Task: estimate the DFT-r2SCAN result for Yb2MgOsO6 (space group R-3).
Answer: first-neighbor distance r(Os–O) 1.97 angstrom, first-neighbor distance r(Mg–O) 2.06 angstrom and first-neighbor distance r(Yb–O) 2.24 angstrom

Q: What does r²SCAN+rVV10 give for β-HgO<sub>2</sub>?
A: The energy separation between the two highest valence bands is 0.00 eV.

Q: What does DFT-r2SCAN give for Sr<sub>4</sub>GeN<sub>4</sub> (space group C2/c)?
A: The mean Bader charge on strontium atoms is 1.41 e, the mean Bader charge on germanium atoms is 1.79 e and the mean Bader charge on nitrogen atoms is -1.86 e.

Q: What does DFT-r2SCAN give for Al<sub>2</sub>Pt<sub>3</sub> (space group P-3m1)?
A: The reflectance at 450 nm is 54 %, the reflectance at 550 nm is 60 %, the reflectance at 633 nm is 62 % and the reflectance at 650 nm is 63 %.

Q: What does DFT-r2SCAN give for Cu<sub>3</sub>Er<sub>2</sub>CsS<sub>5</sub> (space group Cmcm)?
A: The principal component of the electric field gradient at the cesium site is 10.1 ×10²¹ V/m², the quadrupole asymmetry parameter for cesium is 0.57, the magnitude of the Cs quadrupole coupling constant is 0.839 MHz and the highest zero-field quadrupole resonance frequency of the Cs nuclei is 0.174 MHz.

Task: estimate the DFT-r2SCAN result for Ag<sub>4</sub>Ca<sub>4</sub>Ba<sub>3</sub> (space group Immm).
Answer: principal component of the electric field gradient at the calcium site 0.53 ×10²¹ V/m², quadrupole asymmetry parameter for calcium 0.91, magnitude of the Ca quadrupole coupling constant 0.521 MHz and highest zero-field quadrupole resonance frequency of the Ca nuclei 0.102 MHz

Q: What does DFT-r2SCAN give for Au<sub>9</sub>AgMn<sub>2</sub> (space group P4/mmm)?
A: The manganese 3d occupation number per atom is 5.4, the E<sub>F</sub>-referenced center of mass of the occupied Mn 3d partial DOS is -3.81 eV, the silver 4d occupation number per atom is 9.9, the E<sub>F</sub>-referenced center of mass of the occupied Ag 4d partial DOS is -4.59 eV, the gold 5d occupation number per atom is 9.7 and the E<sub>F</sub>-referenced center of mass of the occupied Au 5d partial DOS is -4.66 eV.

Q: What does r²SCAN+rVV10 give for AuPdSr<sub>4</sub> (space group C2/c)?
A: The mean Bader charge on strontium atoms is 1.01 e, the mean Bader charge on palladium atoms is -2.12 e and the mean Bader charge on gold atoms is -1.91 e.

Q: What does DFT-r2SCAN give for In<sub>2</sub>Au<sub>5</sub>Ag (space group Pbam)?
A: The interband part of Im ε(ω) at a photon energy of 0.5 eV is 76, the interband part of Im ε(ω) at a photon energy of 0.75 eV is 25, the interband part of Im ε(ω) at a photon energy of 1 eV is 15, the interband part of Im ε(ω) at a photon energy of 1.25 eV is 15, the interband part of Im ε(ω) at a photon energy of 1.5 eV is 15 and the interband part of Im ε(ω) at a photon energy of 2 eV is 11.

Task: estimate the DFT-HSE06 result for Li2ZrF6 (space group C2/c).
Answer: theoretical direct band gap 7.96 eV and theoretical electronic band gap E<sub>g</sub> with SOC included 7.96 eV

Q: What does DFT-r2SCAN give for Zn<sub>17</sub>Gd<sub>2</sub> (space group R-3m)?
A: The real part of the dielectric constant at a wavelength of 633 nm is -0.01 and the Im(ε) at 633 nm is 28.

Q: What does DFT-r2SCAN give for Rh<sub>2</sub>Mg<sub>9</sub>Ba (space group I4<sub>1</sub>/amd)?
A: The spectral width of the hyperbolic regime is 0.00 eV and the interband ε<sub>2</sub> averaged over 800–2500 nm is 48.

Task: estimate the DFT-r2SCAN result for AlW<sub>3</sub>V<sub>2</sub> (space group C2/m).
Answer: unscreened Drude ħω_p 2.70 eV, smallest principal Drude plasma energy ħω_p 2.40 eV, lowest volume plasmon energy E<sub>p</sub> 22.57 eV, solar-weighted absorptance of an optically thick sample 40 %, luminous transmittance T<sub>lum</sub> for a 10 nm thin film 18 % and spectral width of the hyperbolic regime 0.00 eV

Q: What does DFT-r2SCAN give for famatinite Cu3SbS4 (space group I-42m)?
A: The ⟨V<sub>Bader</sub>⟩(Cu) is 13.6 Å^3, the ⟨V<sub>Bader</sub>⟩(Sb) is 20.4 Å^3 and the ⟨V<sub>Bader</sub>⟩(S) is 23.4 Å^3.

Task: estimate the DFT-r2SCAN result for Rh<sub>4</sub>Mg<sub>3</sub>Ge (space group P4/mmm).
Answer: C<sub>abs</sub>/V of a small sphere in water (400–700 nm) 19 μm²/μm³ and C<sub>abs</sub>/V of a small sphere in water (700–1350 nm) 7.1 μm²/μm³

Q: What does r²SCAN shifted to the HSE06 gap give for Cu<sub>2</sub>C<sub>5</sub>NH<sub>4</sub>SBr (space group Pc)?
A: The static refractive index n(0) is 2.05, the optical dielectric constant is 4.22, the refractive index n (λ = 589 nm) is 2.18, the zero-frequency electronic birefringence Δn(0) is 0.314, the Δn(589 nm) is 0.406 and the Abbe's number is 9.3.